First-principles data

Calculations on I at the S position (I_S) (5-fold site) in AlRbS₂ (Ama2) (site fraction 1/16) with HISS yield a calculated widest band gap in the vicinity of the Fermi level of 1.877 eV, a calculated ε(lowest unoccupied) − ε(highest occupied) of 1.877 eV, a net spin magnetization integrated over the cell of 1 Bohr magnetons and a maximum atom-resolved spin moment of 0.133 Bohr magnetons.
Calculations on the Cu₂RhBa(112̄0) surface (R3m) (film thickness 8.6 Å) with PET-OMat-S (machine-learned potential) yield a surface energy of 0.86 J/m².
With HSE06, we obtain for TiBaAsPO₈ (P3) a strong-absorption onset (α = 10 μm⁻¹) of 4.792 eV, a 589 nm reflectivity of 9.034 %, an index of refraction at 589 nm of 1.859, a k (589 nm) of 0.000, an index of refraction at 193 nm of 1.814 and a k (193 nm) of 0.335.
Calculations on Ca at the Ta position (Ca_Ta) in baddeleyite-type TaNO (site fraction 1/8) with r²SCAN yield a cell parameter a of 5.215 Å, a lattice parameter b of 4.891 Å, a unit cell dimension c of 5.323 Å, an average distance from the dopant site to its 7 nearest neighbors of 2.339 Å and a relative change in mean atomic volume of 4.004 %.
With r2SCAN+rVV10, we obtain for a sheet of SnMoSe4 (Cm) (1 layer) an electron work function of 5.59 eV.
Calculations on SrLi₂PH (Cmcm) with vdW-DF-cx yield an atomic volume of 16.3 Å3/atom.
Calculations on BiNa₃O₄ (I4/mmm) with HLE16 yield a strong-absorption onset (α = 10 μm⁻¹) of 1.492 eV, a 589 nm reflectivity of 16.69 %, an index of refraction at 589 nm of 2.087, a k (589 nm) of 0.701, an index of refraction at 193 nm of 1.621 and a k (193 nm) of 0.725.
With PBEsol, we obtain for Sn₂GeSi (P3̄m1) an incompressibility of 52 GPa.